Computed values

the transition state of the gas-phase reaction HfCl4 + Si(OH)3(Si(OH)3) → Hf(Si(OH)3)Cl3 + SiCl(OH)3 (singlet path; second reactant: a molecular model of an oxygen vacancy, which is an Si-Si bond; surface modeled: silica) was studied in ωB97X-D3(BJ) (remark: another of the model's groups binds in the highest saddle, which may lie too low), where its r(Si–Cl) for the bond being formed equals 2.04 Å and its MBO of the forming Si–Cl bond equals 1.17. Within ωB97X-D3(BJ), the initial complex of InCl3 with SiH2I2 on the gas-phase ligand-exchange pathway to InCl2I + SiH2ClI (S = 0) is found to have a separation of the silicon and chlorine atoms between which the reaction forms a bond of 3.44 Å and a Si-Cl Mayer bond order (bond formed by the reaction) of 0.06.